Calculated properties

At the r²SCAN level, the asymmetric 56° grain boundary (-1 1 -10)/(1 0 1) in C11b WSi2 (remark: a lower structure may exist) shows a V$_{exc}$ per unit area of 0.39 Å, a d$_{min}$(Si-Si) of 2.25 Å, a smallest distance between an silicon atom and any tungsten atom of 2.45 Å and a d$_{min}$(W-W) of 2.94 Å. According to r²SCAN, the asymmetric 41.0° grain boundary (1 -11 7)/(3 -3 1) (Σ57) in CsCl-type NiAl has a V$_{exc}$ per unit area of 0.36 Å, a d$_{min}$(Al-Al) of 2.57 Å, a smallest distance between an aluminum atom and any nickel atom of 2.29 Å and a d$_{min}$(Ni-Ni) of 2.34 Å. According to r²SCAN, the asymmetric 43.1° grain boundary (3 -15 5)/(13 -9 3) (Σ37) in bcc Mo has a V$_{exc}$ per unit area of 0.28 Å and a d$_{min}$(Mo-Mo) of 2.42 Å. According to r²SCAN, the asymmetric 43.1° grain boundary (3 -15 5)/(13 -9 3) (Σ37) in CsCl-type RuAl has a V$_{exc}$ per unit area of 0.32 Å, a d$_{min}$(Al-Al) of 2.46 Å, a smallest distance between an aluminum atom and any ruthenium atom of 2.32 Å and a d$_{min}$(Ru-Ru) of 2.41 Å. According to r²SCAN, the asymmetric 41.0° grain boundary (1 -11 7)/(3 -3 1) (Σ57) in L12 Al3Sc has a V$_{exc}$ per unit area of 0.47 Å, a d$_{min}$(Al-Al) of 2.49 Å, a smallest distance between an aluminum atom and any scandium atom of 2.69 Å and a d$_{min}$(Sc-Sc) of 3.07 Å. According to r²SCAN, the asymmetric 27.8° grain boundary (2 -8 7)/(-10 4 1) (Σ13) in CsCl-type RhAl (remark: a lower structure may exist) has a V$_{exc}$ per unit area of 0.44 Å, a d$_{min}$(Al-Al) of 2.58 Å, a smallest distance between an aluminum atom and any rhodium atom of 2.38 Å and a d$_{min}$(Rh-Rh) of 2.55 Å. According to r²SCAN, the asymmetric 48.9° grain boundary (1 -4 0)/(-10 -2 7) (Σ51) in L12 Al3Lu has a V$_{exc}$ per unit area of 0.48 Å, a d$_{min}$(Al-Al) of 2.54 Å, a smallest distance between an aluminum atom and any lutetium atom of 2.78 Å and a d$_{min}$(Lu-Lu) of 3.26 Å. According to r²SCAN, the a fault with a vector of about [0.62 -0.62 0.62], which began as the antiphase boundary on (1 2 1) with displacement vector 1/2[1 -1 1] in CsCl-type OsAl (remark: it slid to another displacement vector as it relaxed) has a V$_{exc}$ per unit area of 0.08 Å, a d$_{min}$(Al-Al) of 2.59 Å, a smallest distance between an aluminum atom and any osmium atom of 2.50 Å and a d$_{min}$(Os-Os) of 2.48 Å. At the r²SCAN level, the asymmetric 46.4° grain boundary (12 -11 5)/(16 -3 -5) (Σ29) in fcc Cu shows a V$_{exc}$ per unit area of 0.18 Å and a d$_{min}$(Cu-Cu) of 2.28 Å.